Calculated properties

Within PBEsol, LiTl [Fd-3m, cubic] (constrained to the LiCd lattice) is found to have an average nearest-neighbor distance of 2.857 Å and an avg. NN distance at the Tl site (8 neighbors) of 2.857 Å.
m-zirconium oxide (under biaxial strain of -4.5% in the (001) plane, other dimensions fixed) was studied in PBEsol, where its average nearest-neighbor distance equals 2.022 Å, its shortest O–neighbor distance in the first coordination shell equals 1.994 Å and its distance from oxygen to the furthest atom in its first coordination sphere equals 2.179 Å.